Crystal & Case & Theory & Remark & Result \\
\hline
amorphous HfO2 with 6.7 OH per nm² & reaction acetone → C3H5O* + H* (as an enolate), 1.19 nm² cell & rev-vdW-DF2//r²SCAN+rVV10 & r2SCAN+rVV10 missed its lab check on barriers; one patch of a glass that a learned potential made & activation barrier (from the adsorbed state) 0.75 eV; transition-state energy (relative to the separated reactants) -0.14 eV \\
θ-TaN(0001), with a full layer of NH in the places of the next N & reaction N-H* + MoO2Cl2 → N-MoOCl2(OH)*, supercell area of 0.89 nm² & r²SCAN+rVV10 & this method missed its lab check on barriers; crowded by its periodic images; the adsorbed molecule is an ion & activation barrier (from the adsorbed state) 0.96 eV \\
a-MoO3 with 4.1 OH/nm² (Mo native oxide model) & reaction O-H* + Hf(MeCp)2Me2 → O-Hf(MeCp)2Me* + CH4 (Hf(MeCp)2Me2 = dimethylbis(methylcyclopentadienyl)hafnium), supercell area of 1.46 nm² & rev-vdW-DF2//r²SCAN+rVV10 & r2SCAN+rVV10 missed its lab check on barriers; from a constrained structure, not a true saddle; one patch of a glass that a learned potential made & activation barrier (from the adsorbed state) 0.35 eV; transition-state energy (relative to the separated reactants) -0.45 eV \\
bare Ru(0001) & reaction C11H19O2* + H2 → Hthd + H* at a full inhibitor layer of 2,2,6,6-tetramethyl-3,5-heptanedione (enol) (bound by Hthd → C11H19O2* + ½ H2; 1.9 per nm²), 1.57 nm² cell & r²SCAN+rVV10 & this method missed its lab check on layers' densities and losses; a barrierless path may exist & activation barrier (from the adsorbed state) 0.54 eV; transition-state energy (relative to the separated reactants) -0.11 eV; largest barrier from a minimum on the path itself 0.79 eV \\
H-terminated 4H-SiC(0001) (one H per surface Si atom) & reaction Si-H* + Hf(NEtMe)4 → Si-NEtMe* + HfH(NEtMe)3 (Hf(NEtMe)4 = tetrakis(ethylmethylamido)hafnium), supercell area of 1.56 nm² & HSE06-D3(BJ)//r²SCAN+rVV10 & r2SCAN+rVV10 missed its lab check on barriers; a lower path may exist; on the hexagonally stacked one of this polytype's two terraces & activation barrier (from the adsorbed state) 2.42 eV; transition-state energy (relative to the separated reactants) 1.57 eV \\
non-crystalline Al2O3 with 7.2 surface OH groups per square nanometer & reaction Si2H6 → SiH2(SiH3)* + H* (with one of the surface's OH pulled off it and onto the Si, so that the unit has no bond to the surface), supercell area of 1.11 nm² & optB88-vdW//r²SCAN+rVV10 & r2SCAN+rVV10 missed its lab check on barriers; a lower path may exist; includes a surface proton's move; one patch of a glass that a learned potential made; the saddle may be that of another motion; the slab has a lower form & activation barrier (from the adsorbed state) 1.52 eV \\
H-passivated Si(100)-2×1 with each dimer atom bonded to one H & reaction C4H10O3P* + H2O → BuPO3H2 + OH* at a full inhibitor layer of butylphosphonic acid (bound by BuPO3H2 + H* → PC4H10O3* + H2; 5.1 per nm²), supercell area of 1.18 nm² & HSE06-D3(BJ)//r²SCAN+rVV10 & r2SCAN+rVV10 missed its lab check on layers' densities and losses & activation barrier (from the adsorbed state) 1.09 eV; transition-state energy (relative to the separated reactants) 0.77 eV; reaction energy (from the separated reactants to the adsorbed products) -0.53 eV; reaction energy (from the separated reactants to the separated products) 0.78 eV; desorption energy of the gaseous product 1.30 eV \\
alpha-cristobalite SiO2(101) with 4.9 surface NH2 sites/nm² & reaction Mo(CO)6 → Mo(CO)5* + CO, supercell area of 1.63 nm² & optB88-vdW//r²SCAN+rVV10 & r2SCAN+rVV10 missed its lab check on barriers; the slab has a lower form; the surface is metastable, as it has a lower form & activation barrier (from the adsorbed state) 1.05 eV; transition-state energy (relative to the separated reactants) 0.43 eV \\
TiN (100), bare & reaction [C8H17S]* + Ru(tmm)(CO)3 → [C8H17S]Ru(tmm)(CO)2* + CO (Ru(tmm)(CO)3 = tricarbonyl(trimethylenemethane)ruthenium) at a full inhibitor layer of 1-octanethiol (bound by OctSH → C8H17S* + ½ H2; 5.6 per nm²), less one molecule per cell,, supercell area of 1.78 nm² & optB88-vdW//r²SCAN+rVV10 & not checked against measurements; from a constrained structure, not a true saddle; its electronic state is in doubt; the reference layer relaxed to a lower form & activation barrier (from the adsorbed state) 3.43 eV \\
Cu(100) bearing 0.5 ML of fourfold-hollow Cl in a centred (2×2) arrangement & reaction Ru(tmm)(CO)3 → Ru(tmm)(CO)2* + CO* (and then CO leaves to the gas; Ru(tmm)(CO)3 = tricarbonyl(trimethylenemethane)ruthenium), supercell area of 1.01 nm² & RPBE//r²SCAN+rVV10 & r2SCAN+rVV10 missed its lab check on barriers; a higher saddle may lie on the way & activation barrier (from the adsorbed state) 1.97 eV; transition-state energy (relative to the separated reactants) 2.26 eV \\
Cu2O(100) surface bearing 5.6 bridging OH groups per nm², representing the native oxide of copper & reaction Si(nPr)(OMe)3 → Si(nPr)(OMe)2* + OMe* (with one of the surface's OH pulled off it and onto the Si in the product's settled form, so that the unit has no bond to the surface; Si(nPr)(OMe)3 = trimethoxy(propyl)silane), supercell area of 1.43 nm² & r²SCAN+rVV10 & this method missed its lab check on barriers; a lower path may exist & activation barrier (from the adsorbed state) 1.05 eV; transition-state energy (relative to the separated reactants) -0.08 eV \\
wurtzite CoO(0001) with 5.7 bridging OH per nm² (a model of native cobalt oxide) & reaction O-H* + Ru(cymene)(chd) → O-Ru(chd)(cymene·H)* (Ru(cymene)(chd) = (1,3-cyclohexadiene)(p-cymene)ruthenium), supercell area of 1.40 nm² & r²SCAN+rVV10 & this method missed its lab check on barriers; a lower path may exist & activation barrier (from the adsorbed state) 1.77 eV; transition-state energy (relative to the separated reactants) 0.51 eV \\
amorphous WO3 with 4.1 OH per nm² (a model of tungsten's native oxide), carrying the product of O-H* + Mo(NtBu)2(NMe2)2 → O-Mo(NtBu)2(NMe2)* + HNMe2 & reaction Mo(NtBu)2(NMe2)* + H2 → MoH(NtBu)2* + HNMe2, supercell area of 1.46 nm² & HSE06-D3(BJ)//r²SCAN+rVV10 & not checked against measurements; one patch of a glass that a learned potential made; the precursor's own reaction is doubtful & activation barrier (from the adsorbed state) 1.23 eV; transition-state energy (relative to the separated reactants) 1.16 eV; reaction energy (from the separated reactants to the adsorbed products) -0.38 eV; reaction energy (from the separated reactants to the separated products) 0.52 eV; desorption energy of the gaseous product 0.90 eV \\
amorphous Ta2O5 with adsorbed O-Mo(PhEt)(PhEt·H)* (OH density 4.7 per nm²) from the addition of bis(ethylbenzene)molybdenum to O-H* with no gas-phase byproduct & reaction Mo(PhEt)(PhEt·H)* + H2 → MoH(PhEt)* + PhEt·H2, supercell area of 1.27 nm² & r²SCAN+rVV10 & not checked against measurements; a lower path may exist; a structure isn't fully relaxed; includes a rearrangement of the surface; one patch of a glass that a learned potential made; the precursor's own reaction is doubtful; the reference surface isn't in its lowest form; the saddle may be that of another motion; the slab has a lower form; the surface rearranged as it relaxed & activation barrier (from the adsorbed state) 1.05 eV \\
Si0.5Ge0.5(100)-(2×1):H (1 H per dimer atom) & reaction MoOCl4 → MoCl4* + O*, supercell area of 1.22 nm² & r²SCAN+rVV10 & this method missed its lab check on barriers; a higher saddle may lie on the way; an electron probably moves on adsorption; one random arrangement of the alloy; other bonds change too & activation barrier (from the adsorbed state) 0.90 eV \\
β-Si3N4(0001) with 6.0 OH and 6.0 NH per nm², carrying the product of O-H* + Ru(PhEt)(Et-chd) → O-Ru(PhEt)(Et-chd·H)* & reaction Ru(PhEt)(Et-chd·H)* + H2 → Ru(Et-chd·H)(H2)* + PhEt (with further changes of bonds), supercell area of 1.50 nm² & r²SCAN+rVV10 & not checked against measurements; a lower path may exist; from a constrained structure, not a true saddle; the ligand could probably leave far faster unaided; the slab has a lower form & activation barrier (from the adsorbed state) 1.00 eV; transition-state energy (relative to the separated reactants) 0.93 eV \\
bare Mo(110) & reaction CH3O3S* → CH3* + O3S* at a full inhibitor layer of methanesulfonic acid (bound by MeSO3H → CH3SO3* + ½ H2; 5.9 per nm²), 1.54 nm² cell & r²SCAN+rVV10 & this method missed its lab check on layers' densities and losses; from a constrained structure, not a true saddle; its electronic state is in doubt; other bonds change too; the path was followed in a higher electronic state; the saddle may be that of another motion & activation barrier 1.50 eV \\